r²SCAN+rVV10 gives the etch step SF4(g) → F (on 3 Mo) + SF3 (near the surface, with no covalent bond to it) (SF4 breaking its S-F bond) on 1L MoS2 with a top-layer S vacancy concentration of 1/16 (in-plane cell area of 1.40 nm²) (remark: not checked against measurements) an adsorption energy ΔE_ads of the unreacted species (more negative = more strongly bound) of -0.32 eV.
RPBE//rev-vdW-DF2 gives the reaction Rh(cod)(Cp)* → Rh(cyclo[CCHCHCHCH])(cod)* + H* on Rh(111) precovered with 7.6 CO per nm² (1.57 nm² cell, cod: 1,5-cyclooctadiene) a difference in gas-referenced transition-state energy between the covered and clean surfaces (covered − clean) of 0.19 eV.
harmonic transition-state theory on RPBE//rev-vdW-DF2 gives CH2CH(CH2)O(a) → CH2CH(CH)O(a) + H(a) on the Ir(100) facet a 200 °C forward rate constant, log10(k/s⁻¹) of 8.1, a 300 °C forward rate constant, log10(k/s⁻¹) of 9.0, a 400 °C forward rate constant, log10(k/s⁻¹) of 9.7 and a common logarithm of the rate constant of the back reaction in s⁻¹ per site, at 300 °C and unit coverages of 8.0.
rev-vdW-DF2 gives a bilayer of GaSe-type Ga2SSe (S-Ga-Ga-Se from the bottom) on SnS2 in AbC AbbA stacking (sites labeled bottom to top, uppercase for anions and lowercase for cations, strained to the same lattice parameter) (remark: not checked against measurements; sensitive to the choice of valence shells) a vertical distance between the nearest atomic planes of adjacent layers of 2.986 Å.